| formula | symmetry | system | functional | remark | result |
|---|---|---|---|---|---|
| TaPbS2 | P63/mmc | O substituting for S, 25% O | r2SCAN | - | D(E) averaged from about 0.4 eV below to about 0.4 eV above EF 0.301 states/eV per atom |
| NbScSi2 | Pmc2_1 | - | vdW-DF-cx | - | D(E) averaged from about 0.4 eV below to about 0.4 eV above EF 0.334 states/eV per atom |
| PtCoSi4 | P4/mmm | point defect Zn_{Co}, 1 in 4 | PBEsol | - | D(E) averaged from about 0.4 eV below to about 0.4 eV above EF 0.255 states/eV per atom |
| Mo3ReS3Se2Te3 | Cm | - | r2SCAN+D3(BJ)-ATM | - | D(E) averaged from about 0.4 eV below to about 0.4 eV above EF 0.216 states/eV per atom |
| CSi5 | P-6m2 | point defect B_{Si} (site 1 of 5), 3.33% B | LDA | - | D(E) averaged from about 0.4 eV below to about 0.4 eV above EF 0.120 states/eV per atom |
| Pd3CaO4 | Pm-3n | - | r2SCAN | - | D(E) averaged from about 0.4 eV below to about 0.4 eV above EF 0.159 states/eV per atom |
| scandium trialuminide | P4/mmm | point defect Ge_{Al} (site 1 of 2), under -1.5% of biaxial strain in the (001) plane, 8.33% Ge | LDA | - | D(E) averaged from about 0.4 eV below to about 0.4 eV above EF 0.328 states/eV per atom |
| Ir3RuO8 | Cmmm | point defect F_{O} (site 1 of 3), 12.5% F | PBEsol | - | D(E) averaged from about 0.4 eV below to about 0.4 eV above EF 0.470 states/eV per atom |
| bcc molybdenum | - | point defect Re_{Mo}, 3.12% Re | PBE | - | D(E) averaged from about 0.4 eV below to about 0.4 eV above EF 0.686 states/eV per atom |
| Nb5C2N3 | P-6m2 | point defect Va_{Nb}^0 (next to 6 C), 40-atom cell | PBEsol | - | D(E) averaged from about 0.4 eV below to about 0.4 eV above EF 0.360 states/eV per atom |
| MoV3Ti4N4 | Pmm2 | point defect S_{N} (site 2 of 4), 25% S | AM05 | - | D(E) averaged from about 0.4 eV below to about 0.4 eV above EF 0.829 states/eV per atom |
| LaBC | I4mm | Ca substituting for La, 1 in 8 | PBEsol | - | D(E) averaged from about 0.4 eV below to about 0.4 eV above EF 0.431 states/eV per atom |
| Mo3TiC2N2 | P-3m1 | point defect P_{C}, 25% P | WC | - | D(E) averaged from about 0.4 eV below to about 0.4 eV above EF 0.372 states/eV per atom |
| Ir2TiHfSi4 | Pm | point defect Va_{Si}^0 (site 4 of 4), 32-atom cell | PBEsol | - | D(E) averaged from about 0.4 eV below to about 0.4 eV above EF 0.543 states/eV per atom |
| La5Pb3 | P63/mcm | - | RPBE | - | D(E) averaged from about 0.4 eV below to about 0.4 eV above EF 1.067 states/eV per atom |
| SbI4 | Imma | - | PBE+D3(BJ) | doubtful | D(E) averaged from about 0.4 eV below to about 0.4 eV above EF 0.699 states/eV per atom |
| TaMoS2Se2 | P-6m2 | neutral S vacancy, 24-atom cell | PBE+D3(BJ) | - | D(E) averaged from about 0.4 eV below to about 0.4 eV above EF 0.251 states/eV per atom |
| fluorite-type NbH2 | Fm-3m | - | PBEsol | - | D(E) averaged from about 0.4 eV below to about 0.4 eV above EF 0.355 states/eV per atom |
| marcasite iron ditelluride | - | point defect Co_{Fe}, 12.5% Co | PBEsol | doubtful | D(E) averaged from about 0.4 eV below to about 0.4 eV above EF 0.399 states/eV per atom |
| SrCo2As2 | I4/mmm | Si substituting for As, 25% Si | WC | - | D(E) averaged from about 0.4 eV below to about 0.4 eV above EF 0.693 states/eV per atom; spin polarisation near the Fermi level 11.28 %; net spin magnetization integrated over the cell 2.22 Bohr magnetons; max. atomic spin moment ms 0.547 Bohr magnetons |
| CoNi3Ag4Cu8 | P3m1 | - | r2SCAN | - | D(E) averaged from about 0.4 eV below to about 0.4 eV above EF 0.563 states/eV per atom; spin polarisation near the Fermi level -38.60 %; max. atomic spin moment ms 2.041 Bohr magnetons; excess enthalpy over a mechanical mixture of P3m1 CoAgCu2 and P3m1 NiAgCu2 -2.104 meV/atom |
| trinickel silicide | Pm-3m | - | LDA | doubtful | D(E) averaged from about 0.4 eV below to about 0.4 eV above EF 0.534 states/eV per atom |
| Zr10AlGaSn6 | P-31m | - | LDA | - | D(E) averaged from about 0.4 eV below to about 0.4 eV above EF 0.585 states/eV per atom; excess enthalpy over a mechanical mixture of P63/mcm Zr5AlSn3 and P63/mcm Zr5GaSn3 0.643 meV/atom |
| SnAlMg6 | P-6m2 | - | r2SCAN | - | D(E) averaged from about 0.4 eV below to about 0.4 eV above EF 0.372 states/eV per atom |
| AlInAsSb | P3m1 | - | PBEsol | - | D(E) averaged from about 0.4 eV below to about 0.4 eV above EF 0.060 states/eV per atom |
| Zr2CN | P4/mmm | - | r2SCAN | - | D(E) averaged from about 0.4 eV below to about 0.4 eV above EF 0.228 states/eV per atom |
| Sn3TaSe8 | P2/m | point defect Ta_{Sn}^0 (site 1 of 2), 24-atom cell | LAK | - | D(E) averaged from about 0.4 eV below to about 0.4 eV above EF 0.261 states/eV per atom |
| Fe4TeSeO12 | Cmmm | - | revPBE | - | D(E) averaged from about 0.4 eV below to about 0.4 eV above EF 0.437 states/eV per atom; spin polarisation near the Fermi level -45.20 %; max. atomic spin moment ms 1.167 Bohr magnetons |
| FeB-type TiSi | Pnma | Nb substituting for Ti, 12.5% Nb | PBE | doubtful: the average over energy may be far from the value at the Fermi level itself, and can even change the other way | D(E) averaged from about 0.4 eV below to about 0.4 eV above EF 0.432 states/eV per atom |
| AlCo8Ta3 | C2/m | - | r2SCAN | - | D(E) averaged from about 0.4 eV below to about 0.4 eV above EF 0.585 states/eV per atom |
| Fe8WMoHf2 | P3m1 | - | PBEsol | doubtful | D(E) averaged from about 0.4 eV below to about 0.4 eV above EF 1.268 states/eV per atom; spin polarisation near the Fermi level 2.37 %; max. atomic spin moment ms 1.143 Bohr magnetons; excess enthalpy over a mechanical mixture of P63mc HfWFe4 and P63mc HfMoFe4 -0.295 meV/atom |
| ZrHfS3O | Amm2 | - | PBE | - | D(E) averaged from about 0.4 eV below to about 0.4 eV above EF 0.065 states/eV per atom |